Calculated properties

r2SCAN+U, with HSE06's ε∞ run on monoclinic MgNiGe₂O₆ in C2/c, monoclinic finished: static dielectric constant = 8.0
r²SCAN run on hexagonal Zr₂Se in P6₃/mmc, hexagonal finished: crystallographic density Dx = 6.60 g/cm³, E_hull (compound itself excluded from the hull) = 41 meV/atom, cohesive energy = 5.65 eV/atom, density of states at the Fermi level = 0.47 per eV per atom
r²SCAN run on Sr3TiO5 in I4/mcm finished: crystallographic density Dx = 4.77 g/cm³, E_hull (compound itself excluded from the hull) = 64 meV/atom, cohesive energy = 5.90 eV/atom
r2SCAN+rVV10 run on Na5Tm4Si4O16F in I-4 finished: shear modulus of elasticity = 61 GPa, Young's modulus = 158 GPa